Task: estimate the r²SCAN result for ZrZn2Ge2 (Cmcm).
Answer: mean Bader charge on zirconium atoms 1.47 e, mean Bader charge on zinc atoms 0.02 e and mean Bader charge on germanium atoms -0.76 e

Q: What does r²SCAN give for TaNb2V (P4/mmm)?
A: The bandwidth of hyperbolic dispersion is 0.00 eV and the mean imaginary dielectric constant ε₂ due to interband transitions at wavelengths of 800 to 2500 nm is 58.

Q: What does r²SCAN give for Sc2Pd4InSn (R-3m)?
A: The unscreened Drude plasma frequency ħω_p is 4.88 eV, the minimum Drude plasma frequency over polarization directions is 4.61 eV, the lowest plasmon energy is 12.56 eV, the plasmonic figure of merit −ε′/ε″ at 633 nm is 0.62, the solar absorptance α_s (opaque) is 43 % and the light transmittance τ_v of a 10 nm layer is 50 %.

Q: What does r2SCAN+rVV10 give for CdThBr6 (R-3)?
A: The electric field gradient V_zz at Cd is -0.083 ×10²¹ V/m², the quadrupole asymmetry parameter for cadmium is 0.00, the electric field gradient V_zz at Th is -3.12 ×10²¹ V/m², the quadrupole asymmetry parameter for thorium is 0.00, the absolute value of eQV_zz/h at the thorium nucleus is 234 MHz and the frequency of the uppermost Th NQR line is 70.3 MHz.